DFT results

1. adsorbate-free hexagonal La<sub>2</sub>O<sub>3</sub>(0001), C atom (in C2H6N; bonded to 3 H and N, and to La of the surface) of the adsorbed product of the step SiMe3(NMe2) → SiMe3* + NMe2*, adsorbed at a surface density of 0.83 × 10¹⁴ per cm²: HSE06 ΔSCF on r2SCAN+rVV10 geometries (remark: its lab check passed, but had no case like this; the product may have lower forms; a little less sure, as it converged slowly) binding energy E<sub>b</sub> of the carbon 1s level with respect to the vacuum level of the surface without adsorbates (calibrated to one measured line) 290.34 eV
2. alpha-quartz SiO<sub>2</sub>, interstitial Ir, charge +1, spin 1, about C2 symmetry, nucleus: O with 2 Si at 1.66 to 1.67 Å and 1 Ir at 2.08 Å, 2.08 Å from the atom with the most spin, mean of 2 alike: r2SCAN on HSE06 geometries e²qQ/h for ¹⁷O 5.73 MHz, Voronoi spin population of the atom 0.010 electrons